GeTc$_2$O$_6$ (P4$_2$/mnm, #136) / r2SCAN meta-GGA / net spin moment 0.00 μB/atom
SrPd2Sn2 (I4/mmm) / r2SCAN meta-GGA / net spin moment 0.00 μB/atom